charge-compensated Gd/Ti co-doped polar orthorhombic HfO2 (Pca2_1) with Gd on 6.25% and Ti on 3.12% of cation sites and vacancies on 1.56% of O sites, stress-free, one quasi-random Hf29Gd2TiO63 cell, lowest unconstrained path found for polarization reversal in 32 formula units by LDA (remark: not checked against measurements) -> polarization switching barrier 24.6 meV per formula unit
Sc-doped wurtzite GaN with Sc on 16.7% of cation sites, (0001) film at 0% biaxial strain, one quasi-random Ga40Sc8N48 cell, uniform polarization reversal through the layered hexagonal structure by r2SCAN+rVV10 (remark: not checked against measurements) -> polarization switching barrier 449.0 meV per formula unit, energy of the switched state relative to the initial state, with the dopant sites unchanged 0.3 meV per formula unit
Pca2_1 ZrO2:Ge with 6.25% Ge on the cation sublattice and 3.12% uncompensated O vacancies on the O sublattice, stress-free, one quasi-random Zr30Ge2O62 cell, uniform polarization reversal with the polar and spacer layers swapping roles by PBEsol (remark: not checked against measurements) -> polarization switching barrier 43.5 meV per formula unit, energy of the switched state relative to the initial state, with the dopant sites unchanged 35.6 meV per formula unit, spontaneous polarization Ps (half the switched charge along c) 41.4 μC/cm2
lanthanum-doped Hf0.5Zr0.5O2 in the polar Pca2_1 phase, La on 6.25% of cation sites with compensating V_O on 1.56% of O sites, (111) film at +3% biaxial strain, one quasi-random Hf15Zr15La2O63 cell, uniform polarization reversal with oxygen crossing the cation planes, through Pbcm by PBEsol (remark: not checked against measurements) -> polarization switching barrier 153.7 meV per formula unit, energy of the switched state relative to the initial state, with the dopant sites unchanged -3.7 meV per formula unit, spontaneous polarization Ps (half the switched charge along c) 74.0 μC/cm2
Hf0.5Zr0.5O2 (Pca2₁) doped with Ge at 6.25% of the cation sublattice, (001) film at 0% biaxial strain, one quasi-random Hf15Zr15Ge2O64 cell, lowest unconstrained path found for polarization reversal in 32 formula units by HSE06 on r2SCAN+rVV10 geometries (remark: not checked against measurements) -> polarization switching barrier 15.7 meV per formula unit
Zn and Hf co-doped wurtzite GaN (16.7% and 16.7% of cation sites, respectively), stress-free, one quasi-random Ga32Zn8Hf8N48 cell, uniform polarization reversal through the layered hexagonal structure by LDA (remark: not checked against measurements) -> polarization switching barrier 274.8 meV per formula unit, energy of the switched state relative to the initial state, with the dopant sites unchanged -4.3 meV per formula unit, spontaneous polarization Ps (half the switched charge along c) 125.6 μC/cm2
aluminum-doped HfO2 in the polar Pca2_1 phase, Al on 6.25% of cation sites with compensating V_O on 1.56% of O sites, (111) film at 0% biaxial strain, one quasi-random Hf30Al2O63 cell, uniform polarization reversal with oxygen crossing the cation planes, through Pbcm by LDA (remark: not checked against measurements) -> polarization switching barrier 151.9 meV per formula unit, energy of the switched state relative to the initial state, with the dopant sites unchanged 12.6 meV per formula unit, spontaneous polarization Ps (half the switched charge along c) 70.6 μC/cm2
strontium-doped ZrO2 in the polar Pca2_1 phase, Sr on 3.12% of cation sites with compensating V_O on 1.56% of O sites, (111) film at 0% biaxial strain, one quasi-random Zr31SrO63 cell, lowest unconstrained path found for polarization reversal in 32 formula units by r2SCAN+rVV10 (remark: not checked against measurements) -> polarization switching barrier 31.8 meV per formula unit
charge-compensated Gd/Ce co-doped polar orthorhombic ZrO2 (Pca2_1) with Gd on 6.25% and Ce on 3.12% of cation sites and vacancies on 1.56% of O sites, stress-free, one quasi-random Zr29Gd2CeO63 cell, uniform polarization reversal through the tetragonal structure by r2SCAN (remark: not checked against measurements) -> polarization switching barrier 31.6 meV per formula unit, energy of the switched state relative to the initial state, with the dopant sites unchanged 25.4 meV per formula unit, spontaneous polarization Ps (half the switched charge along c) 42.8 μC/cm2
La-doped wurtzite Al0.67Sc0.33N with La on 8.33% of cation sites, (0001) film at -3% biaxial strain, one quasi-random Al28Sc16La4N48 cell, lowest unconstrained path found for polarization reversal in 48 formula units by r2SCAN+rVV10 (remark: not checked against measurements) -> polarization switching barrier 54.7 meV per formula unit
cation–anion codoped Pca2₁ HfO2 (Al on 12.5% of cation sites, F on 6.25% of anion sites), stress-free, one quasi-random Hf28Al4O60F4 cell, uniform polarization reversal with oxygen crossing the cation planes, through Pbcm by r2SCAN+rVV10 (remark: not checked against measurements; a more distorted form of the stress-free polar phase is lower) -> polarization switching barrier 155.3 meV per formula unit, energy of the switched state relative to the initial state, with the dopant sites unchanged 10.6 meV per formula unit, spontaneous polarization Ps (half the switched charge along c) 82.2 μC/cm2
calcium-doped HfO2 in the polar Pca2_1 phase, Ca on 3.12% of cation sites with compensating V_O on 1.56% of O sites, (001) film at +1% biaxial strain, one quasi-random Hf31CaO63 cell, uniform polarization reversal with the polar and spacer layers swapping roles by HSE06 on r2SCAN+rVV10 geometries (remark: not checked against measurements; may be too low, as this method's own top may lie elsewhere) -> polarization switching barrier 21.2 meV per formula unit
polar orthorhombic (Pca21) HfO2 with Mn on 3.12% of the cation sites and compensating vacancies on 1.56% of the O sites, stress-free, one quasi-random Hf31MnO63 cell, lowest unconstrained path found for polarization reversal in 32 formula units by r2SCAN (remark: not checked against measurements) -> polarization switching barrier 59.2 meV per formula unit
erbium-doped ZrO2 in the polar Pca2_1 phase, Er on 6.25% of cation sites with compensating V_O on 1.56% of O sites, stress-free, one quasi-random Zr30Er2O63 cell, uniform polarization reversal through the tetragonal structure by r2SCAN+rVV10 (remark: not checked against measurements) -> polarization switching barrier 30.5 meV per formula unit, energy of the switched state relative to the initial state, with the dopant sites unchanged 12.4 meV per formula unit, spontaneous polarization Ps (half the switched charge along c) 48.3 μC/cm2
strontium-doped HfO2 in the polar Pca2_1 phase, Sr on 3.12% of cation sites with compensating V_O on 1.56% of O sites, (001) film at -1% biaxial strain, one quasi-random Hf31SrO63 cell, uniform polarization reversal through the tetragonal structure by PBEsol (remark: not checked against measurements; the tetragonal structure is distorted) -> polarization switching barrier 69.2 meV per formula unit, energy of the switched state relative to the initial state, with the dopant sites unchanged 29.6 meV per formula unit, spontaneous polarization Ps (half the switched charge along c) 52.4 μC/cm2
polar orthorhombic (Pca21) HfO2 with Ba on 3.12% of the cation sites and compensating vacancies on 1.56% of the O sites, (111) film at -3% biaxial strain, one quasi-random Hf31BaO63 cell, lowest unconstrained path found for polarization reversal in 32 formula units by PBEsol (remark: not checked against measurements) -> polarization switching barrier 21.2 meV per formula unit
ZrO2 (Pca2₁) doped with Ge at 6.25% of the cation sublattice, stress-free, one quasi-random Zr30Ge2O64 cell, uniform polarization reversal with the polar and spacer layers swapping roles by HSE06 on r2SCAN+rVV10 geometries (remark: not checked against measurements) -> polarization switching barrier 15.1 meV per formula unit
charge-compensated La/Ga co-doped polar orthorhombic ZrO2 (Pca2_1) with La on 3.12% and Ga on 3.12% of cation sites and vacancies on 1.56% of O sites, stress-free, one quasi-random Zr30LaGaO63 cell, uniform polarization reversal through the tetragonal structure by r2SCAN+rVV10 (remark: not checked against measurements) -> polarization switching barrier 26.9 meV per formula unit, energy of the switched state relative to the initial state, with the dopant sites unchanged 20.5 meV per formula unit, spontaneous polarization Ps (half the switched charge along c) 47.6 μC/cm2
wurtzite Zn0.67Mg0.33O with Na on 4.17% of the cation sites and compensating vacancies on 2.08% of the O sites, stress-free, one quasi-random Zn30Mg16Na2O47 cell, lowest unconstrained path found for polarization reversal in 48 formula units by r2SCAN (remark: not checked against measurements; its saddle is one of uniform reversal) -> polarization switching barrier 46.2 meV per formula unit
Hf0.5Zr0.5O2 (Pca2₁) doped with Ti at 3.12% of the cation sublattice, stress-free, one quasi-random Zr16Hf15TiO64 cell, uniform polarization reversal through the tetragonal structure by LDA (remark: not checked against measurements) -> polarization switching barrier 53.7 meV per formula unit, energy of the switched state relative to the initial state, with the dopant sites unchanged -0.2 meV per formula unit, spontaneous polarization Ps (half the switched charge along c) 57.0 μC/cm2
w-AlN:Sc with Sc at 16.7% of cation sites, located in every other (0001) cation plane, stress-free, Al40Sc8N48 cell, uniform polarization reversal through the layered hexagonal structure by HSE06 on r2SCAN+rVV10 geometries (remark: not checked against measurements) -> polarization switching barrier 154.5 meV per formula unit
yttrium-doped ZrO2 in the polar Pca2_1 phase, Y on 6.25% of cation sites with compensating V_O on 1.56% of O sites, (111) film at -1% biaxial strain, one quasi-random Zr30Y2O63 cell, lowest unconstrained path found for polarization reversal in 32 formula units by LDA (remark: not checked against measurements) -> polarization switching barrier 23.2 meV per formula unit
gallium-doped Hf0.5Zr0.5O2 in the polar Pca2_1 phase, Ga on 6.25% of cation sites with compensating V_O on 1.56% of O sites, (001) film at -1% biaxial strain, one quasi-random Hf15Zr15Ga2O63 cell, uniform polarization reversal with the polar and spacer layers swapping roles by r2SCAN+rVV10 (remark: not checked against measurements) -> polarization switching barrier 46.6 meV per formula unit, energy of the switched state relative to the initial state, with the dopant sites unchanged 25.5 meV per formula unit, spontaneous polarization Ps (half the switched charge along c) 48.4 μC/cm2
aluminum-doped HfO2 in the polar Pca2_1 phase, Al on 6.25% of cation sites with compensating V_O on 1.56% of O sites, stress-free, one quasi-random Hf30Al2O63 cell, uniform polarization reversal with oxygen crossing the cation planes, through Pbcm by HSE06 on r2SCAN+rVV10 geometries (remark: not checked against measurements) -> polarization switching barrier 183.7 meV per formula unit